Calculated properties

2H-molybdenum(IV) sulfide, P replacing S, 2H polytype, at the measured lattice, charge -1, atom: S with 3 Mo at 2.39 Å, 3.2 Å from the defect
functional: r2SCAN ΔSCF
remark: such values missed their lab check, which had only other elements
E_B(S 2p) − E_B(S 2p, perfect crystal): -0.47 eV
initial-state S 2p binding-energy shift with respect to the pristine crystal: -0.49 eV
final-state term of the S 2p CLS (referenced to the defect-free bulk): 0.02 eV

clean (0001) surface of ruthenium, reaction [C5H14NSi]* + AlCl3 → Cl* + [C5H14NSi]AlCl2* at a full inhibitor layer of (dimethylamino)trimethylsilane (bound by SiMe3(NMe2) → SiC5H14N* + ½ H2; 1.9 per nm²), 1.57 nm² cell, gas at 10 Pa
functional: transition-state theory on rev-vdW-DF2//r2SCAN+rVV10
remark: not checked against measurements; from a constrained structure, not a true saddle; with estimated vibrations
log10 k_fwd (k_fwd in s⁻¹, adsorbed reactant) at 250 °C: -4.6

adlayer of atomic N on Si-terminated MnP-type RhSi(011) (axes b < a < c), 1.58 nm² cell
functional: optB88-vdW//rev-vdW-DF2
remark: not checked against measurements; the surface itself rearranges
adsorbate formation energy averaged over the layer, 10.1 nm⁻², with the chemical potential set by N2(g): 0.46 eV

tetragonal (P42/nmc) ZrO2, clamped to the polar phase's (101) plane at +1% biaxial strain, in its own lowest orientation
functional: DFT (LDA)
remark: the same calculation in r2SCAN+rVV10 missed its lab check
one third of the trace of the static dielectric tensor at fixed strain: 42.7
static κ normal to the film at fixed strain, fourfold axis about 45° off the film normal: 34.9
lowest eigenvalue of the clamped static dielectric tensor: 19.7
middle eigenvalue of the static dielectric tensor at fixed strain: 53.0
largest principal low-frequency dielectric constant, clamped (fixed strain): 55.5

a Ga dangling bond (backed by three N) with added H near the interface of SiO2 on the polar faces of GaN, 0.7 Å into the GaN from interface 1, the Ga face, (0001), of GaN against SiO2
functional: HISS
remark: one site in one model; a lower structure may be missing; not checked against measurements
passivation reaction energy relative to H2 molecules, with the Fermi level at GaN midgap (negative if exothermic): 0.25 eV

the reaction CH3CCH* → CH3CC* + H* on Al-terminated RuAl(100)
functional: optB88-vdW//rev-vdW-DF2
remark: the same calculation in rev-vdW-DF2 missed its lab check
transition-state level on the energy profile, with the gas-phase reactant as zero: -0.69 eV

SiC* → C* + Si* on Al/Co-terminated CoAl(110)
functional: harmonic transition-state theory on rev-vdW-DF2
remark: this method missed its lab check on barriers
log10 k_f(200 °C) in s⁻¹: 9.0
log10 k_f(300 °C) in s⁻¹: 9.7
log10 k_f(400 °C) in s⁻¹: 10.2
log10 of the reverse rate constant in s⁻¹ at 300 °C, per site at unit coverages: 4.8

polar orthorhombic (Pca21) Hf0.5Zr0.5O2 with Ge on 3.12% of the cation sites, stress-free, one quasi-random Zr16Hf15GeO64 cell
functional: r2SCAN+rVV10
Bader charge of Ge (average): 2.51 e
Bader charge of Hf (average): 2.73 e
Bader charge of Zr (average): 2.69 e
Bader charge of O (average): -1.35 e

Si(110) covered by a monolayer of hydrogen (one atom bound to each uppermost Si), reaction Si-H* + SiH3Cl → Si-Cl* + SiH4, 1.25 nm² cell
functional: r2SCAN+rVV10
remark: this method missed its lab check on barriers
barrier height measured from the adsorbed state: 1.88 eV
E_TS relative to the separated reactants: 1.67 eV

polar Pca2₁ HfO2 containing Ni on 6.25% of cation sites together with compensating O-site vacancies on 3.12% of O sites, stress-free, one quasi-random Hf30Ni2O62 cell, single domain, axis 1 the long one and 3 along the polarization as counted from fluorite
functional: DFT (PBEsol)
remark: not checked against measurements
elastic constant C11: 354 GPa
elastic constant C22: 366 GPa
elastic constant C33: 379 GPa
elastic constant C23: 130 GPa
elastic constant C13: 116 GPa
elastic constant C12: 142 GPa

low-density a-InGaZnO4 model with ρ = 4.75 g·cm⁻³, Ga atom (bonded to 4 O; 3.70 Å from the defect) at interstitial H (charge -1; as a hydroxyl; nearest metals Zn at 2.5 Å, Zn at 2.5 Å, Zn at 3.2 Å, Ga at 3.6 Å and In at 3.6 Å)
functional: HSE06 on r2SCAN geometries
remark: such values missed their lab check; a learned potential made the glass; metals trap two of the electrons, and in HSE06 such forms are almost never as stable as charge +1
NQCC C_Q for Ga-71: -25.0 MHz

amorphous In-Ga-Zn oxide (In:Ga:Zn = 5:1:3), O atom (bonded to 2 In, 1 Ga and 1 Zn; 2.86 Å from the defect) (the higher in coupling of 2 such) at an O vacancy holding one H (charge +1; as H on metal; the missing O was bonded to 2 In and 1 Zn; nearest metals In at 2.1 Å, In at 2.1 Å, Zn at 2.2 Å, In at 3.2 Å and Zn at 3.2 Å)
functional: HSE06 on r2SCAN geometries
remark: such values missed their lab check; a learned potential made the glass
nuclear quadrupole coupling constant C_Q of ¹⁷O: 2.99 MHz